When an unsupported 6-cation-layer HfO2 (100) slab cleaved from the monoclinic P21/c phase (at +1.5% biaxial strain, bare) is calculated with r²SCAN+rVV10 (remark: not checked against measurements), the in-plane stress σ along the 5.26 Å cell vector (bulk reference at the same strain, + tensile, − compressive) is 6.96 GPa, the in-plane σ_bulk perpendicular to the 5.26 Å cell edge at the same strain (σ > 0 in tension) is 5.48 GPa, the absolute in-plane shear stress of the equally strained bulk along the 5.26 Å lattice vector is 0.01 GPa, the tensile (+) or compressive (−) surface stress along the cell's 5.26 Å axis is -0.07 N/m, the transverse surface stress (90° to the 5.26 Å cell axis, tensile > 0) is -0.18 N/m and the magnitude of the surface shear stress along the 5.26 Å cell edge is 0.00 N/m.